the Bethe-Salpeter equation for an X-ray absorption spectrum (on r²SCAN's bands) gives In₃AuO₆ (P-1) (remark: at one of O's 3 sites) a cross-section at the first peak of the O K edge by the Bethe-Salpeter equation of 1.63 Mb.
r2SCAN meta-GGA predicts that Rb2Sb3Te6 (C2/m) has a phonon-limited resistivity at 300 K of 115.0 μΩ cm.